First-principles data

Calculations on Ag on Zn's site next to N on O's site in wurtzite ZnO [P63mc] (charge +2, spin 1, about Cs symmetry, nucleus: Zn with 4 O at 1.92 to 2.11 Å, 2.89 Å from the atom with the most spin, mean of 2 alike) with r²SCAN on HSE06 geometries yield a CQ(⁶⁷Zn) of 40.1 MHz and a Voronoi atomic spin population ρ of 0.016 electrons.